Simulation summary

tetragonal CoAgAsO<sub>4</sub> (I-4) was studied in hybrid DFT (HSE06), where its calculated lowest direct bandgap equals 3.23 eV. orthorhombic Sn<sub>9</sub>In<sub>2</sub>Sr<sub>3</sub> (Immm) was studied in DFT (r2SCAN), where its volume equals 30.3 A^3/atom. rhombohedral KRbB<sub>2</sub>Br<sub>8</sub> (R-3) was studied in hybrid DFT (HSE06), where its calculated energy band gap equals 5.91 eV. Within r2SCAN+rVV10, orthorhombic Ti<sub>2</sub>CBi (Pmmn) is found to have a real part of the dielectric function at 633 nm of 5.9 and an absorptive part ε<sub>2</sub> of the complex permittivity for 633 nm light of 16. monoclinic Hg<sub>2</sub>SBrCl (C2/m) was studied in r2SCAN+rVV10, where its conduction-band effective mass equals 0.30 mₑ. cubic GaCuRuMg (F-43m) was studied in DFT (r2SCAN), where its ⟨q<sub>Bader</sub>⟩(Mg) equals 1.59 e, its ⟨q<sub>Bader</sub>⟩(Ru) equals -1.28 e, its ⟨q<sub>Bader</sub>⟩(Cu) equals -0.43 e and its ⟨q<sub>Bader</sub>⟩(Ga) equals 0.12 e. Within DFT (r2SCAN), tetragonal Zn<sub>3</sub>AuY<sub>4</sub> (P4/mmm) is found to have a single-crystal elastic constant C11 of 109 GPa, a single-crystal elastic constant C12 of 54.1 GPa, a single-crystal elastic constant C13 of 52.1 GPa, a single-crystal elastic constant C33 of 105 GPa, a single-crystal elastic constant C44 of 46.1 GPa and a single-crystal elastic constant C66 of 48.0 GPa. rhombohedral MnTl<sub>2</sub>GeBr<sub>6</sub> (R-3) was studied in r2SCAN+U+rVV10, where its magnitude of the spin contribution to the manganese magnetic moment in the presence of SOC equals 4.51 Bohr magnetons. Within DFT (r2SCAN), monoclinic Zn<sub>11</sub>AgHf (C2/m) is found to have a small-sphere absorption in water over the 400–700 nm range of 9.8 μm²/μm³ and a small-sphere absorption in water over the 700–1350 nm range of 4.5 μm²/μm³. Within r2SCAN with spin–orbit coupling, orthorhombic RhNiFe<sub>6</sub> (Cmmm) is found to have a MCA constant of 0.43 MJ/m³, an E<sub>MAE</sub> of 0.038 meV per magnetic atom, an anisotropy field of 0.47 T, a dimensionless magnetic hardness (κ) of 0.32, a theoretical maximum energy product of 689 kJ/m³ and a magnetization due to electron spin of 2.30 T. Within DFT (r2SCAN), tetragonal BeSrPF (P4/nmm) is found to have a single-crystal elastic constant C11 of 149 GPa, a single-crystal elastic constant C12 of 35.5 GPa, a single-crystal elastic constant C13 of 46.0 GPa, a single-crystal elastic constant C33 of 113 GPa, a single-crystal elastic constant C44 of 50.3 GPa and a single-crystal elastic constant C66 of 40.2 GPa. Li2Ag2ZnF6 (C2/m) was studied in DFT (r2SCAN), where its V<sub>zz</sub> at the Li nucleus equals 0.022 ×10²¹ V/m², its EFG asymmetry parameter η at the Li site equals 0.48, its unsigned quadrupole coupling constant (QCC) of Li equals 0.021 MHz, its highest pure quadrupole resonance frequency of lithium equals 0.011 MHz, its V<sub>zz</sub> at the Ag nucleus equals -6.16 ×10²¹ V/m² and its EFG asymmetry parameter η at the Ag site equals 0.29.